First-principles data

ωB97X-D3(BJ) predicts that the reactant complex (RC) of the protolysis NbBr<sub>5</sub>(g) + N<sub>2</sub>H<sub>4</sub>(g) → Nb(NH<sub>2</sub>NH)Br<sub>4</sub>(g) + HBr(g) (2S+1 = 1) has a scissile Nb–Br bond distance of 2.47 Å, a MBO(Nb–Br) for the bond broken during the reaction of 1.12, a scissile H–N bond distance of 1.02 Å, a MBO(H–N) for the bond broken during the reaction of 0.98, a Nb–N distance (bond formed in the reaction) of 2.35 Å and a Nb-N Mayer bond order (bond formed by the reaction) of 0.54.
r2SCAN+rVV10//rev-vdW-DF2 predicts that BHCl<sub>2</sub>/Rh(211) (remark: the same calculation in rev-vdW-DF2 missed its lab check; some starts fell apart, so it may be short-lived; the slab's lower magnetic state isn't used) has an adsorption energy (negative values indicate binding) of -2.43 eV and an E<sub>f</sub> [HCl(g)/BH<sub>3</sub>(g)/H<sub>2</sub>(g) reference] of -4.21 eV.
ωB97M-V//ωB97X-D3(BJ) predicts that gaseous Zr(NEtMe)3 (name: tris(ethylmethylamido)zirconium) (remark: not checked against measurements) has a first vertical ionization energy of 5.16 eV and an adiabatic ionisation potential (AIP) for forming the rearranged cation of 4.74 eV.
PBE0-D3(BJ)//ωB97X-D3(BJ) predicts that the gas-phase addition MoO2Br2 + HCl → MoO(OH)Br2Cl (remark: not checked against measurements; part of the path wasn't followed, so the barrier may be higher) has an activation enthalpy ΔH‡ at 298 K for the singlet pathway from isolated reactants of 49.9 kJ/mol.
optB88-vdW//rev-vdW-DF2 predicts that the elementary step HCN* + * → CN* + H* on C54-TiSi<sub>2</sub>(111) with Si termination (remark: not checked against measurements; the surface itself rearranges) has a ΔE<sub>r</sub> (each adsorbed species calculated separately) of 0.64 eV.
r2SCAN+rVV10 gives polar orthorhombic Hf<sub>0.5</sub>Zr<sub>0.5</sub>O<sub>2</sub> (space group 29) with cation-site Cr at 6.25% and compensating O vacancies on 1.56% of the O sublattice (zero stress, one Hf<sub>15</sub>Zr<sub>15</sub>Cr<sub>2</sub>O<sub>63</sub> special quasirandom structure (SQS)) a mean Born effective charge on Cr atoms of 3.42 e, a mean Born effective charge on Hf atoms of 5.22 e, a mean Born effective charge on Zr atoms of 5.33 e and a mean Born effective charge on O atoms of -2.62 e.
r2SCAN ΔSCF on r2SCAN+rVV10 geometries gives a Si atom (in C5H16NSi, which has no bond to the surface; bonded to 3 C and N) of reacted SiMe3(NMe2) (turned into C5H16NSi (with H from the slab, with no bond to the surface)) on TiO<sub>2</sub>(001) (anatase, hydroxylated, terminal OH at 4.7 nm⁻²) (areal coverage of 0.78 per square nanometer) (remark: its lab check passed, but had no case like this; the real surface's full reconstruction is left out; other products may be lower) a Si 2p3/2 BE (vs. E<sub>vac</sub> of the adsorbate-free surface, one-point calibration to experiment) of 107.35 eV.
HSE06-D3(BJ)//r2SCAN+rVV10 predicts that the etch step (*Ge)2(*GeBr)GeBr + HBr(g) → (*Ge)2GeBr2 + *GeHBr (HBr breaking the Ge-Ge dimer bond) on Ge(100)-(2×1), with one Br on each dimer atom (1.28 nm² cell) (remark: not checked against measurements) has a binding energy of the reactant to the surface (negative if bound) of -0.23 eV and a product energy relative to the separated reactants of 0.34 eV.
optB88-vdW//rev-vdW-DF2 gives surface-bound C<sub>2</sub>H<sub>2</sub> on (10-11)-oriented hexagonal MoSi<sub>2</sub> with silicon termination (remark: the same calculation in rev-vdW-DF2 missed its lab check) an adsorption energy (negative values indicate binding) of -2.68 eV and a ΔE<sub>form</sub> (ref. CH<sub>4</sub>(g) and H<sub>2</sub>(g)) of 1.75 eV.
PBE0-D3(BJ)//ωB97X-D3(BJ) gives the gas-phase DEA channel RuH<sub>2</sub>(PF<sub>3</sub>)<sub>4</sub> + e⁻ → RuH<sub>2</sub>(PF<sub>3</sub>)<sub>3</sub>⁻ + PF<sub>3</sub> (remark: not checked against measurements) a thermochemical threshold at 0 K of -0.31 eV.
B2GP-PLYP-D3(BJ)//ωB97X-D3(BJ) gives gaseous IrCp2 (name: bis(cyclopentadienyl)iridium) (remark: not checked against measurements) a first vertical ionization energy of 4.37 eV, an adiabatic IE of 3.93 eV, an adiabatic electron affinity (AEA) of 0.58 eV and a vertical detachment energy of the anion of 1.39 eV.
scalar-relativistic r2SCAN gives a free pair of neutral oxygen and calcium atoms (lowest state found, repulsive part of V(R), classical collision of moving Ca with stationary O, lab-frame projectile energy) (remark: not checked against measurements) a nuclear contribution to the stopping cross section at 351 eV of 294 eV Å², a nuclear contribution to the stopping cross section at 1052 eV of 523 eV Å², a nuclear contribution to the stopping cross section at 3505 eV of 799 eV Å² and a nuclear contribution to the stopping cross section at 10515 eV of 955 eV Å².
r2SCAN with a full core hole predicts that an O atom (of a hydroxyl; neighbours In at 2.11 Å (which has 6 O), In at 2.14 Å (6 O); H at 0.980 Å; 0.98 Å from the defect) at interstitial H (charge +1; as a hydroxyl; nearest metals In at 2.6 Å, Zn at 2.6 Å, In at 2.6 Å, Ga at 2.7 Å and Zn at 2.9 Å) in amorphous InGaZnO<sub>4</sub> generated with a cooling rate of 3 K/ps (broadened by 1 eV, energy scale aligned to the experimental peak of ZnO) (remark: such values missed their lab check; a learned potential made the glass; includes a lasting rearrangement of the glass) has an oxygen K-edge photoabsorption onset (defined by σ reaching 0.25 Mb) of 533.14 eV, a spectral centroid E<sub>c</sub> of the oxygen K-edge absorption in the range 528 to 548 eV of 539.18 eV, an energy of the 1st of 3 peaks in the oxygen K-edge X-ray absorption spectrum of 535.8 eV, a photon energy of O K-edge absorption peak 2 of 3 of 538.5 eV and an energy of the 3rd of 3 absorption maxima at the oxygen K edge of 546.3 eV.
HSE06 gives an interstitial H2 molecule in amorphous Ga-Zn oxide (Ga:Zn = 1:2) (remark: a learned potential made the glass; not checked against measurements) a SD of min. single-hop barrier over void-adjacent sites (H<sub>2</sub> → metal-bound H + OH, charge 0) of 0.20 eV and a standard deviation across sites next to voids of the minimum single-jump diffusion barrier of H<sub>2</sub> (q = 0) of 0.32 eV.
r2SCAN on r2SCAN+rVV10 geometries predicts that one Ar atom in hydrogenated amorphous silicon carbide (SiC:H) with 42% H (modelled as Si40C44H60) (at one cell's bottleneck, in a ring of 9 Si and 9 C atoms, centred 1.56 Å from the nearest atom of the undisturbed glass, closest contact Ar to H 2.09 Å) (remark: not checked against measurements; the glass is a bond-switching model) has an activation energy for permeation, from the gas phase to the top of the easiest path through the glass of 2.44 eV and an E<sub>TS</sub> − E<sub>min</sub> for diffusion (TS: highest point of the easiest path through the glass, min: lowest-energy site) of 2.52 eV.
PBE0-D3(BJ)//ωB97X-D3(BJ) gives gaseous Nb(SH)2 (name: bis(sulfanyl)niobium) (remark: the doublet is spin-contaminated, so the true gap may differ much) an electronic energy of the doublet relative to the quartet of 0.45 eV.
r2SCAN+rVV10 predicts that indium- and lutetium-codoped wurtzite AlN, with 4.17% and 4.17% of cation sites occupied, respectively (zero stress, one Al<sub>44</sub>In<sub>2</sub>Lu<sub>2</sub>N<sub>48</sub> special quasirandom structure (SQS)) (remark: not checked against measurements) has a cell parameter a of 3.147 Å and a lattice parameter c of 5.023 Å.
PBEsol predicts that C at the Σ9 symmetric tilt grain boundary with [1-10] tilt axis and (114) habit plane in fcc Ir (Γ = 1/1.25 atoms/nm²) (remark: only its sign in r2SCAN was checked against measurements; the parted cell's thin grains changed as it relaxed) has a change in ideal work of separation per segregant atom, Rice-Wang thermodynamic model, segregant at its most favourable site on either fracture surface (negative if embrittling) of -0.92 eV.
CCSD(T)//ωB97X-D3(BJ) predicts that the gas-phase dissociative electron attachment e⁻ + SiMeI → SiI + CH3⁻ (remark: not checked against measurements) has a thermochemical threshold at 0 K of 2.94 eV.
ωB97X-D3(BJ) predicts that the gas-phase oxidative addition Pt(CH3)2(cod) + HI → PtH(CH3)2(cod)I (cod: 1,5-cyclooctadiene) (remark: a species has a lower, rearranged form; the path may end in a higher isomer of the product) has a r_I–H (broken bond, product geometry) of 4.25 Å, an I-H Mayer BO (cleaved bond, product) of 0.12, a newly formed Pt–I bond distance in the product of 2.72 Å, a MBO of the newly formed Pt–I bond in the product of 0.70, a newly formed Pt–H bond distance in the product of 1.56 Å and a MBO of the newly formed Pt–H bond in the product of 0.77.
harmonic transition-state theory on optB88-vdW//rev-vdW-DF2 predicts that the reaction Ru(EtCp)* → Ru(cyclo[C(CHCH3)CHCHCHCH])* + H* on Ru/Si-terminated CsCl-type RuSi(110) (remark: the same calculation in rev-vdW-DF2 missed its lab check on barriers) has a log10 of the forward rate coefficient in s⁻¹ at 200 °C of 2.5, a log10 of the forward rate coefficient in s⁻¹ at 300 °C of 4.3, a log10 of the forward rate coefficient in s⁻¹ at 400 °C of 5.6 and a log10 of the site-normalized backward rate constant in s⁻¹ at unit coverages, 300 °C of 9.2.
r2SCAN+rVV10 gives the reaction HfCp2Cl2 → Hf(C5H5)2Cl* + Cl* (HfCp2Cl2 = dichlorobis(cyclopentadienyl)hafnium) on hydroxylated m-ZrO<sub>2</sub>(-111) with 4.5 bridging OH/nm² (1.33 nm² supercell) (remark: not checked against measurements) an energy change from isolated reactants to adsorbed products, surface annealed of -1.95 eV.
DD-r2SCAN predicts that interstitial Si in alpha-quartz SiO2 (P3221) (net spin 0 μB at charge +4 and 1 μB at charge +3, in a metastable form at charge +3) (remark: one charge is never the lowest (negative U); an unsure charge correction; such values missed their lab check) has a vertical photoionisation energy for electron release from charge state +3 of 9.63 eV and a vertical luminescence energy for valence-band hole capture, initial defect charge +3 of 0.95 eV.
r2SCAN with HSE06 band edges predicts that Na<sub>B</sub> in zinc-blende boron monophosphide (F-43m) (remark: not converged with the cell's size) has a ZPL energy for electron capture by the +1 charge state of 1.28 eV, a lattice reorganization energy λ (e⁻ capture, initial q = +1) of 0.08 eV, an average phonon energy ⟨ħω⟩ for electron trapping at a defect of charge +1 of 71 meV, a S (Huang–Rhys, lower bound) for e⁻ capture at q = +1 of 1.2, a classical CC-diagram barrier to nonradiative electron trapping by a defect of charge +1 of 4.29 eV and a PL band width W(300 K) for electron capture by the +1 state of 0.19 eV.